crystal	symmetry	system	method	result	experiment
Pb2HfF8	Pnma	-	DFT (r2SCAN)	ρ 8.16 g/cm^3; formation energy with respect to competing phases -1 meV atom⁻¹; cohesive energy per atom 5.01 eV atom⁻¹	-
TiV2SnH2	Ama2	-	DFT (r2SCAN)	ρ 6.62 g/cm^3; cohesive energy per atom 3.97 eV atom⁻¹; N(EF) 0.28 per eV per atom	-
LaNi3B2	P6/mmm	NSP calculation	DFT (r2SCAN)	ρ 7.94 g/cm^3; cohesive energy per atom 5.36 eV atom⁻¹; N(EF) 0.794 per eV per atom	-
(C4H4N2)(Br2)	Immm	-	r2SCAN+D4	ρ 2.20 g/cm^3	-
NbVCl6	P-31m	-	r2SCAN+rVV10	ρ 3.06 g/cm^3; formation energy with respect to competing phases 25 meV atom⁻¹; cohesive energy per atom 4.10 eV atom⁻¹	-
ZnAl2S4	I-42m	-	DFT (r2SCAN)	ρ 2.84 g/cm^3; formation energy with respect to competing phases 15 meV atom⁻¹; cohesive energy per atom 4.11 eV atom⁻¹	ZnAl2S4 (P63mc): density 2.6 g/cm³
Li2TlCuO3	P3m1	-	DFT (r2SCAN)	ρ 6.26 g/cm^3; formation energy with respect to competing phases 124 meV atom⁻¹; N(EF) 0.26 per eV per atom	-
Hf2Ni	Pnma	-	DFT (r2SCAN)	ρ 12.67 g/cm^3; formation energy with respect to competing phases 26 meV atom⁻¹; cohesive energy per atom 6.10 eV atom⁻¹; N(EF) 0.50 per eV per atom	-
V4C2N	P2/c	-	DFT (r2SCAN)	ρ 5.82 g/cm^3; cohesive energy per atom 6.34 eV atom⁻¹; N(EF) 0.62 per eV per atom	-
BiV2O6	C2/m	-	DFT (r2SCAN)	ρ 6.27 g/cm^3; formation energy with respect to competing phases 60 meV atom⁻¹; cohesive energy per atom 5.42 eV atom⁻¹	-
PdCu4	I4/m	-	DFT (r2SCAN)	ρ 9.82 g/cm^3; formation energy with respect to competing phases 11 meV atom⁻¹; cohesive energy per atom 4.00 eV atom⁻¹; N(EF) 0.30 per eV per atom	-
Zn2AlSi2N5	P21	-	DFT (PBE)	ρ 4.45 g/cm^3; formation energy with respect to competing phases 20 meV atom⁻¹; cohesive energy per atom 4.98 eV atom⁻¹	-
La2In	P6_3/mmc	-	DFT (r2SCAN)	ρ 6.57 g/cm^3	-
SCBO (SrCu2(BO3)2)	I-42m	-	DFT (r2SCAN)	ρ 4.08 g/cm^3; formation energy with respect to competing phases 35 meV atom⁻¹; cohesive energy per atom 5.65 eV atom⁻¹	density 4.1 g/cm³ (tetragonal)
RbCd4As3	R-3m	-	DFT (r2SCAN)	ρ 5.77 g/cm^3; formation energy with respect to competing phases -12 meV atom⁻¹; cohesive energy per atom 2.06 eV atom⁻¹; N(EF) 0.01 per eV per atom	-
HfZrI4	Pmn2_1	-	r2SCAN+rVV10	ρ 6.76 g/cm^3; formation energy with respect to competing phases 20 meV atom⁻¹; cohesive energy per atom 4.03 eV atom⁻¹	-
La2Nd3Ta5O20	Cmc2_1	-	r2SCAN+rVV10	ρ 8.04 g/cm^3; formation energy with respect to competing phases 29 meV atom⁻¹	-
MnCoSi2	P21	-	r2SCAN+rVV10	ρ 6.39 g/cm^3; formation energy with respect to competing phases 43 meV atom⁻¹; cohesive energy per atom 4.92 eV atom⁻¹; N(EF) 0.30 per eV per atom	-
YHg	Pm-3m	-	DFT (r2SCAN)	ρ 9.45 g/cm^3; formation energy with respect to competing phases -50 meV atom⁻¹; cohesive energy per atom 2.88 eV atom⁻¹; N(EF) 0.67 per eV per atom	-
α-NaFeO2	R-3m	-	DFT (r2SCAN)	ρ 4.37 g/cm^3; cohesive energy per atom 4.60 eV atom⁻¹	NaFeO2 (phase not stated): density 4.05 g/cm³
tungsten ditelluride (WTe2)	Pa-3	-	r2SCAN+rVV10	ρ 9.62 g/cm^3; formation energy with respect to competing phases 375 meV atom⁻¹; cohesive energy per atom 4.21 eV atom⁻¹; N(EF) 0.17 per eV per atom	WTe2 (Pmn21): density 9.4 g/cm³
Cs2LiCr3F10	P-1	-	r2SCAN+U	ρ 4.09 g/cm^3	-
NaBa2OsO6	Fm-3m	-	DFT (r2SCAN)	ρ 6.84 g/cm^3; formation energy with respect to competing phases -91 meV atom⁻¹; cohesive energy per atom 5.24 eV atom⁻¹; N(EF) 0.38 per eV per atom	-
LaMnGa	P4/nmm	-	DFT (r2SCAN)	ρ 6.17 g/cm^3; formation energy with respect to competing phases -7 meV atom⁻¹; cohesive energy per atom 3.80 eV atom⁻¹; N(EF) 0.42 per eV per atom	-